Computed values

Co2Cu7Sn3 (P3m1); r2SCAN; DOS within ~0.4 eV of EF: 0.371 states/eV per atom; spin polarisation near the Fermi level: -33.77 %; highest spin magnetic moment among all atomic sites: 1.406 μ_B
Ga2Mg5Bi (I4/mmm); r2SCAN; V/N: 21.5 A^3/atom
CoPt2Pd (P4/mmm), spin spiral, turn angle 90°; PBEsol; average nearest-neighbor distance ⟨dNN⟩: 2.622 Å
La2InTe (R-3m), R-3m-ordered; PBEsol; V/N: 33.2 A^3/atom